Computed values

Formula, Space group, System, Functional, Result
ordered CdSe0.5Te0.5, R3m, -, Stillinger-Weber (force field), GH 24.30 GPa; Young's modulus (Voigt–Reuss–Hill average) 62.26 GPa; relative total energy (P3m1 phase taken as zero) 0.00 meV per atom; Poisson's ratio νH in the Hill approximation 0.281; longitudinal wave speed cL in a polycrystal 3.701 km s⁻¹; S-wave velocity of the polycrystalline material 2.042 km s⁻¹
CoFeB2, Amm2, "ε_[100] = -2%, uniaxial", GGA-PBE, largest B–ligand distance in the first coordination shell 1.816 Å; mean strain normal to the load axis 0.753 %